Simulation summary

Crystal & Symmetry & Theory & Remark & Energy of mixing ΔE$_{mix}$ (reference states: AgSn$_{4}$ and CuSn$_{4}$, both in space group Ccce) [meV/atom] \\
\hline
CuAgSn$_{8}$ & C222 & WC & doubtful: it includes the strain energy of another functional's geometry & 0.421 \\